Simulation summary

[DFT-r2SCAN] Na2MgPt2O6 (sodium magnesium platinum oxide) (space group C2/m, No. 12): m_e* = 1.80 mₑ
[r²SCAN+rVV10] RbPmTe2 (rubidium promethium telluride) (space group R-3m, No. 166): m_e* = 0.49 mₑ
[DFT-r2SCAN] ErMgInS4 (erbium magnesium indium sulfide) (space group Imma, No. 74): m_e* = 0.22 mₑ
[DFT-r2SCAN] NaAmMo2O8 (space group I-4): m_e* = 22.00 mₑ